Computed values

We ran r2SCAN on monoclinic ordered Hg₀.₅Zn₀.₅Se₀.₇₅Te₀.₂₅ (space group Cm) (remark: doubtful: the gap is so narrow that the bands may be inverted) and found that its electron effective mass is 0.03 m_e. When CN2OS2 (space group P212121) is calculated with HSE06+D3(BJ), the electron effective mass is 2.34 m_e. We ran rev-vdW-DF2 on triclinic ordered Mg₀.₅Cd₀.₅Se₀.₇₅S₀.₂₅ (space group P1) and found that its electron effective mass is 0.14 m_e. When Rb2K2Sr3CaBi4 (space group Fmm2) is calculated with r2SCAN+D3(BJ), the electron effective mass is 0.19 m_e. We ran r2SCAN+D3(BJ) on rhombohedral BaSr₂Lu₄O₉ (space group R3) and found that its electron effective mass is 0.43 m_e. We ran r2SCAN+SOC on kesterite Ag₂ZnSnTe₄ (remark: doubtful: the gap is so narrow that the bands may be inverted) and found that its electron effective mass is 0.04 m_e. When monoclinic Hf₂SnPtS₈ (space group C2/m) is calculated with mTASK, the electron effective mass is 0.52 m_e. We ran vdW-DF-cx on monoclinic La₃YO₈ (space group Cm) and found that its electron effective mass is 0.72 m_e. We ran LDA on CsAgO2 (space group C2/c) (remark: doubtful) and found that its electron effective mass is 2.17 m_e. When monoclinic NaLiBF₅ (space group C2/c) is calculated with r2SCAN+D3(BJ), the electron effective mass is 0.66 m_e. When tetragonal K₂MnCl₄Br₂ (space group I4/mmm) is calculated with r2SCAN+SOC, the electron effective mass is 0.75 m_e. When monoclinic YIn₅Bi₂O₁₄ (space group C2/m) is calculated with r2SCAN, the electron effective mass is 0.21 m_e. When tetragonal MgIn₂SnS₄ (space group I4̄2m) is calculated with AK13, the electron effective mass is 0.36 m_e. When Ga2BP3 (space group P3m1) is calculated with MS2, the electron effective mass is 0.37 m_e. When rhombohedral Na₂PbHgCl₆ (space group R3) is calculated with HSE06, the electron effective mass is 0.84 m_e. We ran r2SCAN+D3(BJ) on rhombohedral CsLi₂ScBr₆ (space group R3̄) (remark: doubtful) and found that its electron effective mass is 3.35 m_e. We ran r2SCAN on tetragonal Li₂RbPS₄ (space group I4̄2m) and found that its electron effective mass is 0.64 m_e. When tetragonal ZnP₂ (space group I4₁22) is calculated with optB88-vdW, the electron effective mass is 0.26 m_e. When rhombohedral PbCaS₂ (space group R3̄m) is calculated with PBEsol, the electron effective mass is 0.26 m_e. We ran PBEsol on Na2PdH6 (space group Fm-3m) and found that its electron effective mass is 0.41 m_e. When orthorhombic Cu₂CdZrS₂Se₂ (space group Fmm2) is calculated with HSE06 (remark: doubtful), the electron effective mass is 0.78 m_e. When rhombohedral ordered PbS₀.₈Se₀.₂ (space group R3̄m) is calculated with vdW-DF-cx (remark: doubtful: the gap is so narrow that the bands may be inverted), the electron effective mass is 0.12 m_e. We ran mTASK on rhombohedral ordered Cd₀.₂Hg₀.₄Zn₀.₄Se (space group R3m) and found that its electron effective mass is 0.10 m_e. We ran SCAN+rVV10 on monoclinic BeSiBiSb (space group Cc) (remark: doubtful) and found that its electron effective mass is 0.29 m_e.